Calculated properties

Task: estimate the optB88-vdW result for S_{N} (next to 3 Mo and 3 V) in TiVMo2N4 (P-6m2) (substitution level 1/16) (remark: doubtful: it includes the strain energy of another functional's geometry).
Answer: substitution energy 1.80 eV

Task: estimate the SevenNet-0 (machine-learned potential) result for Hf_{Ta} in Ta2Nb2CrC5 (R-3m) (substitution level 1/8).
Answer: substitution energy -0.89 eV

Q: What does MACE-MPA-0 (machine-learned potential) give for Y_{In} (11-fold site) in Pt2In3 (P-3m1) (substitution level 1/18)?
A: The substitution energy is -1.30 eV.

Q: What does r2SCAN give for W_{Nb} (site 2 of 2) in Nb2C (Pnma) (substitution level 1/16)?
A: The substitution energy is 0.61 eV.

Task: estimate the PBEsol result for Sb_{Al} (next to 3 C) in Al8C3N4 (R-3m) (substitution level 1/24).
Answer: substitution energy 3.55 eV

Task: estimate the PET-OMat-S (machine-learned potential) result for In substituting for Pd in MgPt5Pd2 (C2/m) (1 in 8).
Answer: substitution energy -1.14 eV

Task: estimate the HSE06 result for C_{O} (site 8 of 8) in SiO2 (C2/m) (substitution level 1/24).
Answer: substitution energy 8.05 eV

Task: estimate the r2SCAN+SOC result for Zn_{In} (site 1 of 3) in CoIn6 (P4/mmm) (substitution level 1/24).
Answer: substitution energy 0.26 eV